Calculated properties

Calculations on CoNi₅PdSb [I2₁2₁2₁] with SOGGA11 (remark: doubtful: it includes the strain energy of another functional's geometry) yield an E_mix (ref. CoNi₆Sb and CoPd₆Sb, both P4/mmm) of -3.913 meV atom⁻¹.